First-principles data

With r²SCAN, we obtain for tetragonal Zr-Fe-Al compound ZrFe4Al8 (space group #139) a mean atomic volume of 14 Å^3/atom.

Calculations on the (010) surface of La2B4O9 (space group P-1) with r²SCAN yield an E_surf of 0.8 J/m².

With r²SCAN, we obtain for orthorhombic TaCoB2 (tantalum cobalt boride) (space group #62) a shear modulus G of 194 GPa and a tensile modulus of 483 GPa.

With PBEsol+DMFT at 600 K with a fixed double counting, paramagnetic, we obtain for tetragonal Nb2Cr2C3 (niobium chromium carbide) (space group #123) (double counting: fixed, bands: pbesol, kelvin: 600) an energy gap from paramagnetic DMFT of 0.0 eV, a mass enhancement m*/m from DFT+DMFT of 2.30, a Sommerfeld coefficient γ per formula unit from DMFT of 28.8 mJ/(mol K²), a DMFT local moment m_loc on long timescales of 1.35 μB and a DMFT instantaneous local magnetic moment of 2.437 μB.

Calculations on an orthorhombic Ba-Au compound BaAu(102) slab (space group #62) with r²SCAN yield a work function φ of 2.4 eV.

Calculations on o-silicon phosphide with derived from diffusion Monte Carlo on cohesion (with LDA's fixed nodes) and from the RPA on formation and cohesion (on r2SCAN's orbitals) yield a cohesive energy missed by the RPA of 0.08 eV/atom.

Calculations on tetragonal NaAu4F5 (sodium gold fluoride) (space group #87) with r2SCAN+rVV10 yield a D_calc of 10.66 g/cm^3, a formation energy with respect to competing phases of 284 meV per atom and a cohesive energy of 3.11 eV/atom.

With r2SCAN+U, we obtain for CuTi2O5 (space group C2/c) a net magnetization of 0.0 Bohr magnetons per atom.

Calculations on the (100) surface of Mn12Fe17 (space group I-43m) with r²SCAN yield an E_surf of 2.0 J/m².

Calculations on YVFe11 (space group Imm2) with r²SCAN yield a shear modulus G of 79 GPa and a tensile modulus of 199 GPa.

With r²SCAN, we obtain for the (11-20) surface of 8H-SiC (space group P63mc) an ionisation energy of 5.6 eV. Measurements on SiC (phase not stated) find an ionisation energy of 6.5 eV (approximate value).

With r²SCAN, we obtain for trigonal yttrium oxyselenide (space group #164) a net magnetization of 0.0 Bohr magnetons per atom.